Simulation summary

crystal	symmetry	case	functional	remark	result
CMn4	Pm-3m, #221	neutral V_Mn (12-fold site), 40-atom cell	PBEsol	doubtful	average DOS within approximately ±0.4 eV of the Fermi level 0.893 states/eV per atom; spin polarisation near the Fermi level -38.25 %
Ga2PtZr2	P4/mbm, #127	-	HSE06	-	average DOS within approximately ±0.4 eV of the Fermi level 0.277 states/eV per atom
AlAuY	Pnma, #62	Cd_Au, 1 in 8	PBEsol	-	average DOS within approximately ±0.4 eV of the Fermi level 0.549 states/eV per atom
Te4Zr5	I4/m, #87	Cd_Zr (12-fold site), 1 in 15	HSE06	-	average DOS within approximately ±0.4 eV of the Fermi level 0.440 states/eV per atom
S2Ta	R-3m, #166	Sn_Ta, 1 in 8	PBEsol	-	average DOS within approximately ±0.4 eV of the Fermi level 0.462 states/eV per atom
ordered TaVSi2As0.5P1.5	I4mm, #107	-	HSE06	-	average DOS within approximately ±0.4 eV of the Fermi level 0.162 states/eV per atom; enthalpy of mixing ΔH_mix from the P4mm end members TaVSi2As2 and TaVSi2P2 18.41 meV per atom
LaPd12Y3	P4/mmm, #123	neutral Pd_i, 32-atom cell	LDA	-	average DOS within approximately ±0.4 eV of the Fermi level 0.496 states/eV per atom
ordered Hf0.5Ti0.5Se1.5Te0.5	P21/m, #11	neutral Te_Hf, 24-atom cell	rVV10	-	average DOS within approximately ±0.4 eV of the Fermi level 0.392 states/eV per atom
ordered Sn0.2Ge0.6Si0.2	P1, #1	neutral Sn_Ge (next to 1 Si and 3 Sn), 30-atom cell	r2SCAN	-	average DOS within approximately ±0.4 eV of the Fermi level 0.061 states/eV per atom
Al5MoNbPt	Pmm2, #25	-	PBEsol	-	average DOS within approximately ±0.4 eV of the Fermi level 0.456 states/eV per atom
CuHfZr2	P4/mmm, #123	neutral Cu_Zr, 32-atom cell	HSE06	-	average DOS within approximately ±0.4 eV of the Fermi level 0.697 states/eV per atom
Hf4N2SZn	P-6m2, #187	neutral N_i, 32-atom cell	HSE06	-	average DOS within approximately ±0.4 eV of the Fermi level 0.223 states/eV per atom
AgLa2Si3	P-6m2, #187	neutral V_La, 24-atom cell	r2SCAN	-	average DOS within approximately ±0.4 eV of the Fermi level 0.549 states/eV per atom
La3ScTe6Y2	C2/m, #12	neutral Te_Y, 36-atom cell	PBEsol	-	average DOS within approximately ±0.4 eV of the Fermi level 0.595 states/eV per atom
Ag3In	C2/m	-	PBEsol+D3(BJ)	-	average DOS within approximately ±0.4 eV of the Fermi level 0.311 states/eV per atom
AgCu3In3Sn	Pmm2, #25	-	r2SCAN	doubtful	average DOS within approximately ±0.4 eV of the Fermi level 0.277 states/eV per atom
Al5Ir4Nb	P4/mmm, #123	-	r2SCAN	-	average DOS within approximately ±0.4 eV of the Fermi level 0.261 states/eV per atom
Al4Pt4Sr3	I-42m, #121	-	HSE06	-	average DOS within approximately ±0.4 eV of the Fermi level 0.352 states/eV per atom
MgMnPd14	P4/mmm, #123	neutral V_Pd (site 1 of 5), 32-atom cell	OFR2	-	average DOS within approximately ±0.4 eV of the Fermi level 1.163 states/eV per atom; spin polarisation near the Fermi level -2.08 %; maximum atom-resolved spin moment 4.054 μ_B
ordered NbWS1.5Se2.5	Pm, #6	neutral V_Se (site 3 of 5), 24-atom cell	HISS	-	average DOS within approximately ±0.4 eV of the Fermi level 0.252 states/eV per atom
Nb2Se8TaW	Pmm2, #25	neutral O_i, 24-atom cell	vdW-DF-cx	doubtful: the cells may differ in a second way, such as a distortion that only some of them made, so their differences needn't come from the stated change	average DOS within approximately ±0.4 eV of the Fermi level 0.444 states/eV per atom
ordered Sr3Al0.5In0.5O	Fm-3m, #225	-	PBEsol	-	average DOS within approximately ±0.4 eV of the Fermi level 0.693 states/eV per atom; VRH shear modulus G 21.44 GPa; Young's modulus E in the Hill approximation 55.12 GPa; highest phonon frequency at q = 0 for the cell used in the calculation 297.3 cm-1; enthalpy of mixing ΔH_mix from the Pm-3m end members Sr3InO and Sr3AlO 0.360 meV per atom; Poisson's ratio (Hill) 0.285
InMg14Sn	P4/mmm, #123	Ag_Mg (site 2 of 5), 1 in 28	PBEsol	-	average DOS within approximately ±0.4 eV of the Fermi level 0.392 states/eV per atom
Ti4MoCu3	P4/mmm	neutral Mo vacancy, 32-atom cell	PBEsol	-	average DOS within approximately ±0.4 eV of the Fermi level 1.139 states/eV per atom; spin polarisation near the Fermi level 2.70 %; net spin magnetisation per cell 6.079 μ_B; maximum atom-resolved spin moment 0.512 μ_B